- W in Im-3m, La migration by the vacancy mechanism, on W's site, paired with a vacancy of W: r2SCAN meta-GGA (remark: not checked against measurements) Em (3D) 3.07 eV, E_saddle,max (solute hops) − E_min (solute–vacancy pair) 3.07 eV
- ScAl in Pm-3m, cubic, vacancy-mediated Mo diffusion, from substitutional Mo on the Sc sublattice plus an Sc vacancy, the most stable pair having Mo on an Al site: PBEsol on r2SCAN geometries (remark: not checked against measurements; the whole cell distorts, so it may depend on the cell's size; activation energies built on it missed their lab check) Em (3D) 1.90 eV, E_saddle,max (solute hops) − E_min (solute–vacancy pair) 2.06 eV
- Mo2C in Pbcn, Mg migration by the vacancy mechanism, on Mo's site, paired with a vacancy of Mo, axes a < c < b: RPBE on r2SCAN geometries (remark: not checked against measurements; activation energies built on it missed their lab check) in-plane migration barrier, (010) plane 2.79 eV, upper limit on the migration energy for diffusion in all three dimensions 2.97 eV, E_saddle,max (solute hops) − E_min (solute–vacancy pair) 1.03 eV
- anatase TiO2, Be diffusing interstitially, path: the lowest for long-range travel, charge +2: HSE06 hybrid DFT (remark: not checked against measurements) activation barrier for hopping 1.27 eV, pressure derivative of the migration barrier, dE_m/dP 0.3 Å3, rate of change of the diffusion barrier with equibiaxial tensile strain in the (001) plane -142 meV/%, min. dE_m/dε over orientations (uniaxial stress ∥ [100], tensile ε > 0) -82 meV/%, (∂Em/∂ε)_max over orientations, uniaxial stress along [100], tension positive -31 meV/%
- Ti2CN in I41/amd, In migration by the interstitial mechanism, an ordered alloy: r2SCAN meta-GGA (remark: not checked against measurements) Em along [100] 1.79 eV, in-plane migration barrier, (001) plane 1.98 eV, Em (3D) 2.18 eV, transition-state solution energy of In, highest saddle, vs. elemental bulk In 14.63 eV, energy of the true interstitial relative to the lowest-energy configuration, in which it occupies a host site 1.18 eV, interstitial migration energy Em along a path that never takes a substitutional site 0.60 eV
- Ru in P6_3/mmc, hexagonal, vacancy-mediated Ca diffusion, substitutional on the Ru site, paired with V_Ru: r2SCAN meta-GGA (remark: not checked against measurements) Em (3D) 2.32 eV, solute–vacancy binding enthalpy at 0 K (positive when the pair is bound) 0.86 eV
- Ta2AlC in P63/mmc, Os migration by the vacancy mechanism, on Al's site, paired with a vacancy of Al: optB86b-vdW on r2SCAN geometries (remark: not checked against measurements; activation energies built on it missed their lab check) in-plane migration barrier, (001) plane 1.08 eV, E_saddle,max (solute hops) − E_min (solute–vacancy pair) 1.08 eV
- TiSi2 in Cmcm, orthorhombic, vacancy-mediated Ir diffusion, replacing titanium, paired with a titanium vacancy, with a < c < b: RPBE on r2SCAN geometries (remark: not checked against measurements; activation energies built on it missed their lab check) Em along [100] 3.77 eV, upper bound on Em for in-plane migration in (010) 4.22 eV, upper limit on the migration energy for diffusion in all three dimensions 5.66 eV, E_saddle,max (solute hops) − E_min (solute–vacancy pair) 3.77 eV
- rhombohedral perovskite LaAlO3, Pd diffusing interstitially, path: the lowest for long-range travel, charge +2: GGA-PBEsol (remark: not checked against measurements) activation barrier for hopping 3.21 eV
- diffusion of the pair of substitutional P and a vacancy on Ni sites along the Σ5 (310)[001] symmetric tilt grain boundary in CsCl-type NiAl: RPBE (remark: not checked against measurements; a lower path may exist) Em along [001] 1.14 eV
- zircon-type HfSiO4, Pt diffusing interstitially, path: the lowest for long-range travel along one line, charge +2: r2SCAN meta-GGA (remark: not checked against measurements) activation barrier for hopping 1.12 eV, pressure derivative of the migration barrier, dE_m/dP 0.3 Å3, rate of change of the diffusion barrier with equibiaxial tensile strain in the (001) plane -43 meV/%, strain derivative of the migration barrier for uniaxial stress along [100] (tensile strain positive) -21 meV/%
- Nb4N3 in I4/mmm, tetragonal, vacancy-mediated Ni diffusion, substitutional on the Nb site, paired with V_Nb: PBEsol on r2SCAN geometries (remark: not checked against measurements; a lower path may be missing; activation energies built on it missed their lab check) in-plane migration barrier, (001) plane 3.31 eV, upper limit on the migration energy for diffusion in all three dimensions 3.33 eV, E_saddle,max (solute hops) − E_min (solute–vacancy pair) 0.51 eV
- diffusion of the pair of substitutional Mo and a vacancy on Al sites in bulk θ-CuAl2: RPBE (remark: not checked against measurements) barrier to migration 1.21 eV
- NbC in Fm-3m, cubic, vacancy-mediated Ta diffusion, substitutional on the Nb site, paired with V_Nb: optB86b-vdW on r2SCAN geometries (remark: not checked against measurements; activation energies built on it missed their lab check) Em (3D) 5.34 eV, E_saddle,max (solute hops) − E_min (solute–vacancy pair) 5.34 eV
- Zr in P6_3/mmc, hexagonal, vacancy-mediated Nb diffusion, substitutional on the Zr site, paired with V_Zr: r2SCAN meta-GGA (remark: not checked against measurements) in-plane migration barrier, (001) plane 0.74 eV, upper limit on the migration energy for diffusion in all three dimensions 0.86 eV, E_saddle,max (solute hops) − E_min (solute–vacancy pair) 0.74 eV, solute–vacancy binding enthalpy at 0 K (positive when the pair is bound) 0.10 eV
- IrSi in Pnma, orthorhombic, vacancy-mediated Pd diffusion, substitutional on the Si site, paired with a Si vacancy, b < a < c setting: optB86b-vdW on r2SCAN geometries (remark: not checked against measurements; an upper bound; activation energies built on it missed their lab check) Em along [010] 0.77 eV, upper limit on the migration energy for diffusion in all three dimensions 1.82 eV, E_saddle,max (solute hops) − E_min (solute–vacancy pair) 0.16 eV
- diffusion of the pair of substitutional S and a vacancy on Sc sites in bulk L12 Al3Sc: r2SCAN meta-GGA (remark: not checked against measurements; a path might leave an antisite behind; may depend on the cell's width) barrier to migration 3.22 eV
- NbB2 in P6/mmm, hexagonal, vacancy-mediated Ag diffusion, substitutional on the Nb site, paired with V_Nb: PBEsol on r2SCAN geometries (remark: not checked against measurements; an upper bound; activation energies built on it missed their lab check) in-plane migration barrier, (001) plane 5.70 eV, upper limit on the migration energy for diffusion in all three dimensions 8.34 eV, E_saddle,max (solute hops) − E_min (solute–vacancy pair) 0.42 eV
- Ni3Si in Pm-3m, cubic, Fe diffusing interstitially: RPBE on r2SCAN geometries (remark: not checked against measurements) in-plane migration barrier, (001) plane 0.36 eV, Em (3D) 1.15 eV, transition-state solution energy of Fe, highest saddle, vs. elemental bulk Fe 3.98 eV, energy of the true interstitial relative to the lowest-energy configuration, in which it occupies a host site 0.21 eV, interstitial migration energy Em along a path that never takes a substitutional site 0.88 eV
- ZrC in Fm-3m, cubic, vacancy-mediated Pt diffusion, substitutional on the Zr site, paired with V_Zr: RPBE on r2SCAN geometries (remark: not checked against measurements; a lower path may be missing; activation energies built on it missed their lab check) Em (3D) 5.60 eV, E_saddle,max (solute hops) − E_min (solute–vacancy pair) 4.06 eV
- TaN in P-62m, hexagonal, vacancy-mediated Mo diffusion, substitutional on the Ta site, paired with V_Ta: HSE06 on r2SCAN geometries (remark: not checked against measurements; a hybrid on so coarse a k-mesh is unreliable in a metal; activation energies built on it missed their lab check) in-plane migration barrier, (001) plane 4.55 eV
- theta-Al2O3, Fe diffusing interstitially, path: the lowest for long-range travel along one line, charge +3: GGA-PBEsol (remark: not checked against measurements) activation barrier for hopping 0.52 eV
- diffusion of the pair of substitutional Sn and a vacancy on Si sites in bulk fluorite NiSi2: GGA-PBEsol (remark: not checked against measurements) barrier to migration 1.35 eV
- TaC in Fm-3m, cubic, Be diffusing interstitially: RPBE on r2SCAN geometries (remark: not checked against measurements) Em (3D) 2.18 eV, transition-state solution energy of Be, highest saddle, vs. elemental bulk Be 5.67 eV